{"formula": "gaseous GaMe2(PH3)⁻", "case": "singlet, in loosely held pieces, anion of: dimethyl(phosphine)gallium", "xc": "ωB97X-D3(BJ)", "charge on the Ga atom from Hirshfeld population analysis (HPA) [e]": -0.10}